Computed values

According to DFT (r2SCAN), cubic BaYb3O4 [Pm-3m, no. 221] has a total magnetic moment per atom of 0.00 μ_B/atom.

According to DFT-PBE, cubic PtZn [Pm-3m, no. 221] has a total magnetic moment per atom of 0.00 μ_B/atom.

According to hybrid DFT (HSE06), In2ThF6 [P1] has a total magnetic moment per atom of 0.00 μ_B/atom.

At the r²SCAN+rVV10 level, NdMg4Te5 [P-6m2] (remark: 4f moments left out; the magnetic order is undecided) shows a total magnetic moment per atom of 0.10 μ_B/atom.

According to DFT (r2SCAN), hexagonal Y2Mn2Co15 [P63/mmc, no. 194] has a total magnetic moment per atom of 1.67 μ_B/atom.

According to DFT (r2SCAN), monoclinic Fe4CoNiAs6 [P21/m, no. 11] has a total magnetic moment per atom of 0.00 μ_B/atom.

At the DFT (r2SCAN) level, cubic RhAsTe [P213, no. 198] shows a total magnetic moment per atom of 0.00 μ_B/atom.

According to HSE06+D3, monoclinic niobium tetrabromide (NbBr4) [C2/m, no. 12] has a total magnetic moment per atom of 0.00 μ_B/atom.

At the DFT (r2SCAN) level, tetragonal MgMnAlH6 [P4/nmm, no. 129] shows a total magnetic moment per atom of 0.00 μ_B/atom.

At the DFT (r2SCAN) level, monoclinic indium tantalate (InTaO4) [C2/c, no. 15] shows a total magnetic moment per atom of 0.00 μ_B/atom.

According to DFT (r2SCAN), orthorhombic Sc6NiRuGa [Immm, no. 71] has a total magnetic moment per atom of 0.00 μ_B/atom.

According to r²SCAN+U, kagome-staircase manganese orthovanadate (remark: the magnetic order is undecided) has a total magnetic moment per atom of 0.00 μ_B/atom.